{"formula": "C2 loss from cyclo[C(CC)CCCHCHCH]* on Ru(10-15) to give cyclo[CCCCHCHCH]* and C2*", "xc": "optB88-vdW//rev-vdW-DF2", "remark": "the same calculation in rev-vdW-DF2 missed its lab check", "activation energy from the adsorbed reactant [eV]": 1.38}